Calculated properties

the (11-20) InAlSb2 surface [P3m1, No. 156] (6.7 Å film) was studied in PBE0@PBE, where its ionization potential equals 5.64 eV.

Within HSE06, a neutral In vacancy (site 3 of 4) in In4GaAlN6 [P3m1] (36-atom cell) is found to have a calculated widest gap near the Fermi level of 1.013 eV, a calculated gap between filled and empty levels of 1.013 eV, a net spin moment of the cell of 2.999 μB and a largest spin moment on one atom of 0.529 μB.

Neutral V_{Nb} in hexagonal NbB2 (24-atom cell) was studied in r2SCAN, where its mean outward shift of the defect site's first shell of neighbours equals -0.044 Å and its largest shift of a host atom equals 0.045 Å.

Hg4Se3S [P-43m, No. 215] was studied in PET-MAD-S 1.6 (machine-learned potential), where its formation energy equals -0.25 eV per atom.